| Formula | Symmetry | Case | Functional | Total spin magnetic moment of the cell [μB] | Maximum local spin moment [μB] |
|---|---|---|---|---|---|
| tetragonal ordered BeSe0.5Te0.5 | P-4m2, No. 115 | Sb_Se defect, 1 out of 16 | r²SCAN+D3(BJ)-ATM | 1 | 0.198 |
| Na2HgBr4 | Cmmm | neutral Hg vacancy, 28-atom cell | AM05 | 2 | 0.153 |